When silicon on the oxygen site (SiO) in HfO2 (hafnium oxide) in P42/nmc, #137 (using elemental reference phases for the atomic chemical potentials) is calculated with rev-vdW-DF2 with HSE06 band edges (remark: an unsure finite-size correction; not checked against measurements), the midgap formation energy is 2.62 eV and the equilibrium charge state for a mid-gap Fermi level is 6 e.